First-principles data

## YBiCr₂O₆ [R3], (0001) in-plane biaxial strain of +3.6%
MACE-MPA-0 (machine-learned potential) results
energy difference ΔE with respect to the unstrained lattice: 27.73 meV per atom
average in-plane stress (tensile positive): 9.573 GPa

## TiNb2TaO8 [Pm], +2.4% biaxial strain in the (010) plane
SevenNet-0 (machine-learned potential) results
energy difference ΔE with respect to the unstrained lattice: 12.24 meV per atom
average in-plane stress (tensile positive): 6.687 GPa